Compound & Symmetry & Case & Functional & Remark & Electron effective mass [m0] \\
\hline
SrMg$_5$N$_2$Sb$_2$ & I4/mmm, #139 & - & r2SCAN meta-GGA & - & 0.13 \\
LuH$_2$Se$_2$Cl & P2$_1$/m, #11 & - & DFT (PBEsol) & - & 0.60 \\
MgGeN2 & R-3m & - & SOGGA & doubtful: the gap is so narrow that the bands may be inverted & 0.17 \\
MoSnS$_4$ (molybdenum tin sulfide) & I$\bar{4}$, #82 & - & TASK & doubtful: the gap is so narrow that the bands may be inverted & 0.86 \\
LuInAl$_2$O$_6$ (lutetium indium aluminum oxide) & P$\bar{3}$m1, #164 & - & r2SCAN meta-GGA & - & 0.41 \\
Hg$_2$SiTe$_4$ & I$\bar{4}$2m, #121 & - & r2SCAN meta-GGA & - & 0.12 \\
KMg$_4$Sb$_3$ (potassium magnesium antimonide) & R$\bar{3}$m, #166 & - & r2SCAN+D4 & - & 0.30 \\
Mg$_2$Zn$_2$Se$_3$Te & C2, #5 & - & HSE06 hybrid DFT & - & 0.17 \\
Ca$_2$TiPtO$_6$ (calcium titanium platinum oxide) & I4/m, #87 & - & LAK & doubtful & 0.43 \\
Ba$_3$SiO$_5$ (tribarium silicate) & P$\bar{4}$3m, #215 & - & DFT (PBEsol) & - & 0.41 \\
SrZrAsPO₈ & Cm, No. 8 & - & optB88-vdW & doubtful & 1.46 \\
Cs$_2$Li$_4$BrCl$_5$ & I$\bar{4}$2m, #121 & - & DFT (PBEsol) & - & 0.41 \\
Na₂HgSnSSe₃ & Cm, No. 8 & - & v2-sregTM & - & 0.18 \\
Mg₂LiAlSe₄ & Cm & - & DFT (PBEsol) & - & 0.25 \\
MgPbSe$_2$ (magnesium lead selenide) & P$\bar{3}$m1, #164 & - & SCAN & - & 0.27 \\
Zn$_3$Hg$_2$Te$_5$ (zinc mercury telluride) & R3m, #160 & - & DFT-LDA & doubtful: the gap is so narrow that the bands may be inverted & 0.03 \\
BeCdZn$_2$Se$_4$ (beryllium cadmium zinc selenide) & R3m, #160 & - & HSE06 hybrid DFT & - & 0.15 \\
CaMg$_2$H$_6$ (calcium magnesium hydride) & P4/mmm, #123 & - & EV93 & - & 0.58 \\
CaHe$_2$TiF$_6$ & Fm$\bar{3}$m, #225 & - & DFT (PBEsol) & doubtful & 4.24 \\
Cu2Al2S3Te & C2 & - & MVS & - & 0.32 \\
Sr$_2$InO$_3$F & P4/nmm, #129 & - & vdW-DF3-opt1 & - & 0.35 \\
In$_2$Ga$_2$AlP$_5$ (indium gallium aluminum phosphide) & I$\bar{4}$m2, #119 & - & r2SCAN+rVV10 & doubtful & 0.33 \\
Rb$_2$HgSe (rubidium mercury selenide) & Fm$\bar{3}$m, #225 & - & WC & doubtful & 0.43 \\
Rb$_2$LaYTe$_4$ (rubidium lanthanum yttrium telluride) & P2/m, #10 & - & vdW-DF-cx & doubtful & 0.48 \\
MgPb$_2$Se$_3$ (magnesium lead selenide) & P$\bar{3}$m1, #164 & (0001)-plane biaxial strain: +2.4%, cell clamped out of plane & DFT-LDA & - & 0.12 \\
Cs$_2$ZnSi (cesium zinc silicide) & Cmcm, #63 & - & HISS & - & 0.47 \\
CsNaSn$_2$O$_3$ (cesium sodium tin oxide) & C2, #5 & - & TM & - & 0.71 \\
K$_3$NbS$_4$ (potassium niobium sulfide) & I$\bar{4}$3m, #217 & - & DFT (PBEsol) & - & 1.01 \\
Ag2ZnGeS2Se2 & Fmm2 & - & r2SCAN meta-GGA & - & 0.11 \\
Mg2GaBiO6 & R3 & - & r2SCAN meta-GGA & - & 0.36 \\
Cu$_4$SnGeS$_6$ & Cm, #8 & - & HSE12 & - & 0.19 \\
KSnBr$_3$ (potassium tin tribromide) & R3c, #161 & - & r2SCAN meta-GGA & - & 0.60 \\